First-principles data

We ran PBEsol ΔSCF on r²SCAN+rVV10 geometries on a surface O atom (bonded to H and Si, and to Hf of the adsorbate; 0.2 Å below the adsorbate-free surface's top heavy atom) beside intact adsorbed HfF4 on dehydrated amorphous SiO2 with strained, exposed Si sites and 1.4 free OH/nm² (coverage 0.69 per nm²) (remark: its lab check passed, but had no case like this; one small patch, and a learned potential made the glass; the surface is metastable, as it has a lower form; partly dissociated, with a bond stretched by over 18%; at best metastable, as a reacted form is lower) and found that its BE(O 1s) relative to E_vac of the surface prior to adsorption (single-line experimental calibration) is 539.70 eV and its O 1s binding energy shift relative to the substrate peak is 1.53 eV.